Calculated properties

According to PBE+D3(BJ), hexagonal AlBNP [P6̄m2] (external pressure of 4 GPa) has a change in volume of -10.82 %.